Task: estimate the r²SCAN result for C$_4$NSc$_8$ (R$\bar{3}$m).
Answer: electrons per atom (filled shells, Sc 3d) 1.7, band centre from the Fermi level (filled shells, Sc 3d) -2.07 eV, electrons per atom (filled shells, C 2p) 3.5, band centre from the Fermi level (filled shells, C 2p) -2.11 eV, electrons per atom (filled shells, N 2p) 4.3 and band centre from the Fermi level (filled shells, N 2p) -3.12 eV

Task: estimate the r2SCAN+U result for U$_3$F$_{12}$·H$_2$O (Cm).
Answer: electrons per atom (filled shells, U 6d) 1.1, band centre from the valence band top (filled shells, U 6d) -5.70 eV, electrons per atom (filled shells, U 5f) 2.5, band centre from the valence band top (filled shells, U 5f) -1.12 eV, electrons per atom (filled shells, O 2p) 4.9 and band centre from the valence band top (filled shells, O 2p) -4.90 eV

Task: estimate the r2SCAN+U result for the rubidium silver plutonium bromide Rb$_2$AgPuBr$_6$ (P2$_1$/c).
Answer: electrons per atom (filled shells, Rb 4p) 6.0, band centre from the valence band top (filled shells, Rb 4p) -10.07 eV, electrons per atom (filled shells, Ag 4d) 9.9, band centre from the valence band top (filled shells, Ag 4d) -2.18 eV, electrons per atom (filled shells, Pu 6d) 1.9 and electrons per atom (filled shells, Pu 5f) 5.3

Q: What does r²SCAN give for the hafnium tin antimonide Hf$_5$SnSb$_2$ (I4/mcm)?
A: The electrons per atom (filled shells, Sb 5s) is 1.4, the band centre from the Fermi level (filled shells, Sb 5s) is -10.68 eV, the electrons per atom (filled shells, Sb 5p) is 3.5 and the band centre from the Fermi level (filled shells, Sb 5p) is -4.13 eV.

Q: What does r2SCAN+rVV10 give for C16H12ClNO2S (Cc)?
A: The electrons per atom (filled shells, C 2p) is 2.7, the band centre from the valence band top (filled shells, C 2p) is -5.22 eV, the electrons per atom (filled shells, H 1s) is 0.7, the band centre from the valence band top (filled shells, H 1s) is -6.01 eV, the electrons per atom (filled shells, O 2p) is 4.6 and the band centre from the valence band top (filled shells, O 2p) is -3.84 eV.

Task: estimate the r²SCAN result for FrSr2Nb3O10 (No. 123).
Answer: electrons per atom (filled shells, Nb 4d) 2.6, band centre from the valence band top (filled shells, Nb 4d) -3.51 eV, electrons per atom (filled shells, O 2p) 5.0 and band centre from the valence band top (filled shells, O 2p) -2.11 eV

Q: What does r2SCAN+U give for the barium lanthanum manganese oxide Ba$_4$LaMn$_3$O$_{12}$ (R$\bar{3}$m)?
A: The electrons per atom (filled shells, Mn 3d) is 4.8, the band centre from the Fermi level (filled shells, Mn 3d) is -3.46 eV, the electrons per atom (filled shells, O 2p) is 5.0 and the band centre from the Fermi level (filled shells, O 2p) is -1.95 eV.

Task: estimate the r²SCAN result for NP$_2$Ti$_6$ (C2/m).
Answer: electrons per atom (filled shells, Ti 3d) 2.9, band centre from the Fermi level (filled shells, Ti 3d) -1.86 eV, electrons per atom (filled shells, P 3p) 3.8, band centre from the Fermi level (filled shells, P 3p) -4.37 eV, electrons per atom (filled shells, N 2p) 4.1 and band centre from the Fermi level (filled shells, N 2p) -5.22 eV

Q: What does r2SCAN+rVV10 give for C$_{14}$H$_{24}$AuKN$_2$O$_6$S$_2$ (P$\bar{1}$)?
A: The electrons per atom (filled shells, K 3p) is 6.0, the band centre from the valence band top (filled shells, K 3p) is -11.35 eV, the electrons per atom (filled shells, Au 5d) is 9.6, the band centre from the valence band top (filled shells, Au 5d) is -2.47 eV, the electrons per atom (filled shells, C 2p) is 2.7 and the band centre from the valence band top (filled shells, C 2p) is -5.34 eV.

Task: estimate the r2SCAN+U result for the calcium bismuth plutonium oxide CaBiPuO$_6$ (P$\bar{3}$1c).
Answer: electrons per atom (filled shells, Bi 6s) 1.8, band centre from the valence band top (filled shells, Bi 6s) -7.15 eV, electrons per atom (filled shells, Bi 6p) 1.2, band centre from the valence band top (filled shells, Bi 6p) -3.47 eV, electrons per atom (filled shells, Pu 6d) 1.6 and band centre from the valence band top (filled shells, Pu 6d) -3.42 eV

Task: estimate the r²SCAN result for KPbGaF6 (P312).
Answer: electrons per atom (filled shells, K 3p) 6.0, band centre from the valence band top (filled shells, K 3p) -10.49 eV, electrons per atom (filled shells, Pb 6s) 1.9, band centre from the valence band top (filled shells, Pb 6s) -4.28 eV, electrons per atom (filled shells, Pb 6p) 0.6 and band centre from the valence band top (filled shells, Pb 6p) -3.11 eV

Task: estimate the r²SCAN result for the strontium tantalum fluoride SrTaF$_6$ (R$\bar{3}$m).
Answer: electrons per atom (filled shells, Ta 5d) 2.4, band centre from the valence band top (filled shells, Ta 5d) -6.15 eV, electrons per atom (filled shells, F 2p) 5.6 and band centre from the valence band top (filled shells, F 2p) -7.33 eV

Task: estimate the r²SCAN result for Hf$_{12}$In$_3$Al intermetallic (P4/mmm).
Answer: electrons per atom (filled shells, Al 3p) 2.4 and band centre from the Fermi level (filled shells, Al 3p) -2.64 eV

Task: estimate the r2SCAN+rVV10 result for BiIn2CrS6 (P21/m).
Answer: electrons per atom (filled shells, Bi 6s) 1.9, band centre from the Fermi level (filled shells, Bi 6s) -10.85 eV, electrons per atom (filled shells, Bi 6p) 2.2, electrons per atom (filled shells, In 5s) 0.9, band centre from the Fermi level (filled shells, In 5s) -6.97 eV and electrons per atom (filled shells, In 5p) 1.6

Task: estimate the r²SCAN result for Ca$_2$Zn$_3$Ga$_4$Sn intermetallic (P$\bar{4}$m2).
Answer: electrons per atom (filled shells, Zn 3d) 9.9, band centre from the Fermi level (filled shells, Zn 3d) -7.79 eV, electrons per atom (filled shells, Ga 4s) 1.4, band centre from the Fermi level (filled shells, Ga 4s) -6.50 eV, electrons per atom (filled shells, Ga 4p) 2.9 and band centre from the Fermi level (filled shells, Ga 4p) -3.05 eV

Task: estimate the r²SCAN result for B$_2$CNNi$_2$Y$_2$ (P4mm).
Answer: electrons per atom (filled shells, Y 4d) 1.7, band centre from the Fermi level (filled shells, Y 4d) -3.49 eV, electrons per atom (filled shells, Ni 3d) 8.8, band centre from the Fermi level (filled shells, Ni 3d) -2.55 eV, electrons per atom (filled shells, B 2p) 2.4 and band centre from the Fermi level (filled shells, B 2p) -4.67 eV